Calculated properties

When a regular Hf–O bond near the HfO2/In-terminated InAs(001) interface (3.2 Å into the amorphous HfO2 from interface 1, the upper cation-terminated (001) face of InAs against HfO2, total charge 0, reaction: among the atoms of Hf-O + H2, a step that breaks In-O, In-O, O-Hf, O-Hf, Hf-O and H-H and forms In-O, In-H, O-Hf, O-H, O-Hf, Hf-O and Hf-O) is calculated with HISS (remark: one path at one site in one model; a more direct path may be much lower; not checked against measurements), the energy of the transition state with respect to the neutral site plus free H2 is 1.36 eV.